DFT results

formula; space group; case; functional; remark; result
amorphous SiO2 with 4.1 OH per nm²; -; "reaction O-H* + MoO2Cl2 → O-MoO2Cl* + HCl at a full inhibitor layer of butanoic acid (bound by nPrCOOH + OH* → C4H7O2* + H2O; 3.4 per nm²), less one molecule per cell,, 1.45 nm² cell, gas at 10 Pa"; transition-state theory on HSE06-D3(BJ)//r2SCAN+rVV10; "not checked against measurements; one patch of a glass that a learned potential made; the slab has a lower form; with estimated vibrations"; "log10 of net reaction events per site per second at 250 °C, disregarding competing reactions 2.1; log10 of net reaction events per site per second at 400 °C, disregarding competing reactions 1.4; log10 of net reaction events per site per second at 550 °C, disregarding competing reactions 1.0"
amorphous InGaZnO4 quenched at 270 K/ps; -; "Ga atom (bonded to 4 O; 3.26 Å from the defect) at an O vacancy holding one H (charge -1; as H on metal; the missing O was bonded to 1 In, 1 Ga and 1 Zn; nearest metals Zn at 1.5 Å, Ga at 2.0 Å, In at 2.8 Å, In at 3.2 Å and Ga at 3.3 Å)"; LAK on r2SCAN geometries; "such values missed their lab check; a learned potential made the glass; it may ionize in a larger cell; metals trap two of the electrons, and in HSE06 such forms are almost never as stable as charge +1; the sign means little, as η is near 1"; C_Q(⁷¹Ga) 9.4 MHz
diamond cubic elemental silicon; -; vanadium in an interstitial position, charge 0, spin 5/2, about Td symmetry, nucleus: Si with 4 Si at 2.35 to 2.36 Å, 8.18 Å from the atom with the most spin, mean of 12 alike; PBEsol on HSE06 geometries; the ground state is unsure; Voronoi spin population of the atom 0.010 electrons
reaction Ru(C2H5)Cp(CO)2* → Ru(C2H4)Cp(CO)2* + H* on Ru(0001) precovered with 10.1 O per nm²; -; 1.59 nm² surface supercell; harmonic transition-state theory on optB88-vdW//rev-vdW-DF2; "the same calculation in rev-vdW-DF2 missed its lab check on clean surfaces' barriers; any barrier to entering the layer is left out; may be too fast, as any rise to the separated fragments isn't counted"; common logarithm of the reaction probability per surface collision from the gas phase at 300 °C, layer blocking not included -0.5
wurtzite Al0.67Sc0.33N with La on 8.33% of the cation sites; -; stress-free, one quasi-random Al28Sc16La4N48 cell; r2SCAN+rVV10; -; "mass density ρ 3.821 g/cc; effective frequency of polar phonons polarized perpendicular to c 539 cm⁻¹; effective polar phonon frequency for E ∥ c 439 cm⁻¹"
gas-phase reaction ZnMe(CF3) → ZnMe + CF3; -; -; ωB97M-V//PBE0-D3(BJ); this method missed its lab check; "DH_298 (bond dissociation enthalpy) 317.5 kJ mol⁻¹; ΔrG (298 K, 1 bar) 271 kJ mol⁻¹; ΔrG (500 K, 1 bar) 238 kJ mol⁻¹; ΔrG (700 K, 1 bar) 205 kJ mol⁻¹"
O vacancy next to 2 substitutional N on 2 neighboring O sites, near the interface of amorphous Al2O3 on amorphous InGaZnO4; -; 0.2 Å into the a-InGaZnO4 from interface 1; HSE06 hybrid DFT; "one site in one model; this method missed its lab check"; a_iso (14N, atom with the most spin, q = +1) 21.5 MHz
isolated Mo adatom on Mo(110) with 0.25 ML of Ni substituted into the surface layer; -; -; transition-state theory on PBEsol with r2SCAN+rVV10's prefactor; "not checked against measurements; the added element's arrangement is assumed"; "per-path rate constant for hopping in the lowest-barrier direction at 25 °C 4.6e-06 s⁻¹; per-path rate constant for hopping in the lowest-barrier direction at 100 °C 0.018 s⁻¹; per-path rate constant for hopping in the lowest-barrier direction at 250 °C 210 s⁻¹; per-path rate constant for hopping in the lowest-barrier direction at 400 °C 39000 s⁻¹"
the reaction CH2NH* → CH2N* + H* on Si-terminated tetragonal WSi2(112); -; -; r2SCAN+rVV10//rev-vdW-DF2; not checked against measurements; ΔEr (each adsorbed species calculated separately) -0.30 eV
dissociation of SiClOC(CH3)(CHC(CH3)(O))* into acac* and SiCl* on Si-terminated PtSi(011) (b < a < c setting); -; acac: acetylacetonate; harmonic transition-state theory on r2SCAN+rVV10//rev-vdW-DF2; "the same calculation in rev-vdW-DF2 missed its lab check on barriers; the barrier may be too low, as DFT didn't follow the whole path"; "log10 k_fwd (s⁻¹) at 200 °C -4.9; log10 k_fwd (s⁻¹) at 300 °C -1.4; log10 k_fwd (s⁻¹) at 400 °C 1.1; log10 of the backward rate constant in site⁻¹ s⁻¹ at 300 °C and unit coverages 4.1"
P-doped amorphous SiO2 (PSG) with eight Si atoms for every P atom (simulation cell Si32P4O74); -; reaction P-O + HCl → P-Cl + H-O of one molecule with one P-O bond, final state of the reaction at a single representative bond with d(P–O) = 1.57 Å, ∠P–O–Si = 134°, attacked P bonded to 4 O, leaving O to 1 P + 1 Si; r2SCAN+rVV10; the glass is a bond-switching model; "QTAIM charge of the attacked P center 3.58 e; Bader charge of the leaving oxygen -1.47 e; net Bader charge on the reacting molecule's Cl -0.62 e; q_Bader(transferred H) 0.67 e"
gas-phase ligand exchange between Si(CH3)3(N(CH3)2) and BH3 to give SiH(CH3)2(N(CH3)2) and BH2CH3; -; -; CCSD(T)//ωB97X-D3(BJ); not checked against measurements; ΔHr(T = 298 K) -5.6 kJ mol⁻¹
zinc-blende GaAs; F-43m; B on As's site, charge -2, no free-carrier scattering, 1e20 defects/cm³; HSE06 (partly with r2SCAN force constants) + T-matrix and Boltzmann transport; "the same calculation in r2SCAN missed its lab check on dopants that give free carriers; the defect's scattering is probably a little low"; "200 K lattice thermal conductivity 50.5 W/mK; 400 K lattice thermal conductivity 26.0 W/mK; 600 K lattice thermal conductivity 17.4 W/mK"
180° domain wall on the (11-20) plane in wurtzite Al0.625Sc0.375N; -; a-plane (armchair) inversion domain boundary, one random occupation of 240 lattice sites; r2SCAN+rVV10; -; "single-domain lattice parameter a 3.290 Å; single-domain lattice constant c 4.961 Å"
gaseous HfCl3(dmp)⁻; -; doublet, anion of: trichloro(3-dimethylaminopropyl)hafnium; ωB97X-D3(BJ); -; "highest Hirshfeld atomic spin density on any Cl atom 0.07; Hirshfeld spin population on the 3-dimethylaminopropyl ligand 0.12"
bare Cu(111); -; "bis(ethylcyclopentadienyl)ruthenium adsorbed on a full inhibitor layer of 1,3-dimethylimidazol-2-ylidene (bound by IMe → C5H7N2* + ½ H2; 3.4 per nm²), less one molecule per cell,, 1.48 nm² cell"; optB88-vdW//r2SCAN+rVV10; not checked against measurements; adsorption energy for molecular (undissociated) adsorption, negative if favourable -1.03 eV
sinoite (disilicon dinitride oxide); -; Va_{N}-H_{i} pair, charge state -2; r2SCAN meta-GGA; such values missed their lab check; "initial-state O 1s core-level shift ΔEB with respect to the perfect crystal for the atom at 2.4 Å from the defect centre -2.35 eV; initial-state N 1s core-level shift ΔEB with respect to the perfect crystal for the atom at 2.5 Å from the defect centre -2.16 eV; initial-state N 1s core-level shift ΔEB with respect to the perfect crystal for the atom at 2.6 Å from the defect centre -1.22 eV; initial-state N 1s core-level shift ΔEB with respect to the perfect crystal for the atom at 2.7 Å from the defect centre -1.74 eV; initial-state N 1s core-level shift ΔEB with respect to the perfect crystal for the atom at 3.0 Å from the defect centre -1.87 eV; initial-state O 1s core-level shift ΔEB with respect to the perfect crystal for the atom at 3.1 Å from the defect centre -1.42 eV"
the gas-phase dissociative electron attachment e⁻ + SnMe3(NHtBu) → SnMe2(NHtBu)⁻ + CH3; -; -; B2GP-PLYP-D3(BJ)//ωB97X-D3(BJ); not checked against measurements; reaction threshold energy from thermochemistry at 0 K 1.10 eV
gas-phase dissociative ionization e⁻ + SrMe → Sr + CH3⁺ + 2 e⁻; -; -; CCSD(T)//ωB97X-D3(BJ); not checked against measurements; reaction threshold energy from thermochemistry at 0 K 11.14 eV
hydroxylated (-111) surface of monoclinic ZrO2, with 4.5 bridging OH groups per nm²; -; reaction OH* + Hacac → acac* + H2O (Hacac = acetylacetone (enol)), 1.33 nm² surface unit cell, gas-phase pressure of 10 Pa; transition-state theory on rev-vdW-DF2//r2SCAN+rVV10; "this method missed its lab check on sticking probabilities; an upper limit; no saddle was found; with estimated vibrations"; "log10 of net reaction events per site per second at 150 °C, disregarding competing reactions 4.3; log10 of net reaction events per site per second at 250 °C, disregarding competing reactions 4.1; log10 of net reaction events per site per second at 350 °C, disregarding competing reactions 3.9; log10 of net reaction events per site per second at 450 °C, disregarding competing reactions 3.6"
ScAl2; Fd-3m; 0.2 at% Al above stoichiometry; RPBE + dilute-defect thermodynamics; the same calculation in r2SCAN missed its lab check on diffusion in compounds; "apparent activation energy for diffusion by the Al vacancy mechanism at 300 °C, including vacancy formation and migration 2.34 eV; apparent activation energy for diffusion by the Sc vacancy mechanism at 300 °C, including vacancy formation and migration 1.74 eV; Q_eff (300 °C, Al antisite-vacancy pair, formation + migration) 2.01 eV; Q_eff (300 °C, Sc antisite-vacancy pair, formation + migration) 5.13 eV; effective Ea of diffusion by the divacancy mechanism at 300 °C, sum of formation and migration energies 3.33 eV"
a-In–Ga–Zn–O with cation ratio In:Ga:Zn = 2:1:1; -; O atom (bonded to 3 In and 1 Zn at 1.93 to 2.51 Å), melt-quench model no. 1, without defects; LAK on r2SCAN geometries; "such values missed their lab check; a learned potential made the glass"; C_Q(¹⁷O) -3.33 MHz
metallic rhodium; Fm-3m; hydrogen atoms inserted at random interstitial positions, 12.0 defects per 100 lattice sites; r2SCAN on PBEsol geometries; -; N(EF) 1.1 states/(eV atom)
baddeleyite-type hafnium dioxide; -; Cr_{Hf}, spin magnetic moments of 3 and 4 μB in charge states -1 and -2, respectively; HSE06 hybrid DFT; "the host also self-traps holes; such energies were too low in their lab check"; vertical transition energy for radiative hole capture, initial charge state -2 2.44 eV